With ωB97M-V//r²SCAN+rVV10, we obtain for the reaction O-H* + B2H6 → O-B2H5* + H2 (first ligand exchange) on silanol-terminated SiO2(101) in the α-cristobalite structure, αOH = 4.9 OH/nm² (single silanols only) (1.63 nm² simulation cell) (remark: r2SCAN+rVV10 missed its lab check on barriers; a lower path may exist; other bonds change too) an activation barrier from the adsorbed state of 1.00 eV, an ETS relative to separated reactants of 0.69 eV, a reverse barrier height with respect to the products in their adsorbed state of 0.71 eV and an energetic span δE, max(Ej − Ei) with state j after state i, desorption included of 1.00 eV.